formula, space group, case, theory, result
MoTe2, -, sheet, HSE06@PBE, theoretical energy gap 1.68 eV
orthorhombic GaIn₂N₃, "Imm2, #44", -, PBEsol, density 6.747 g/cm^3; mean nearest-neighbour distance 2.019 Å; a 3.394 Å; b lattice parameter 10.23 Å; c lattice constant 4.837 Å; avg. NN distance at the N site (4 neighbors) 2.091 Å